Computed values

iron(100) [Im-3m] on a PrMg₂(100) [Fd-3m] substrate by r2SCAN+rVV10 -> interfacial work of separation 2.35 J/m², minimum interfacial distance 2.60 Å, contact potential 0.959 eV
P63mc AlN(10-10) on Pmn21 Cu2MgSiS4(010) by r2SCAN+rVV10 -> interfacial work of separation 0.872 J/m², minimum interfacial distance 1.95 Å, interface dipole Δ -0.435 eV
potassium(110) [Im-3m] on a tantalum nitride (100) [Fm-3m] substrate by r2SCAN+rVV10 -> interfacial work of separation 0.557 J/m², minimum interfacial distance 2.84 Å, contact potential -0.653 eV
barium sulfide (100) [Fm-3m] on a cesium sulfide (001) [Pnma] substrate by r2SCAN+rVV10 -> interfacial work of separation 0.411 J/m², minimum interfacial distance 3.18 Å, interface dipole Δ 1.03 eV
F-43m BeSe(110) on Fm-3m K2Se(110), fit 2 by r2SCAN+rVV10 -> interfacial work of separation 0.367 J/m², minimum interfacial distance 2.10 Å, interface dipole Δ 1.50 eV
tin(101) [I4₁/amd] on a Ni₃Sn₄(20-1) [C2/m] substrate, lattice match 2 by r2SCAN+rVV10 -> interfacial work of separation 1.82 J/m², minimum interfacial distance 2.51 Å, contact potential -0.334 eV
scandium monogermanide (001) [Cmcm] on a tungsten(110) [Im-3m] substrate, lattice match 2 by r2SCAN+rVV10 -> interfacial work of separation 3.50 J/m², minimum interfacial distance 2.54 Å, contact potential -1.16 eV
potassium(100) [Im-3m] on a germanium(110) [Fd-3m] substrate by r2SCAN+rVV10 (remark: this method failed a lab check: work of separation) -> interfacial work of separation 1.26 J/m²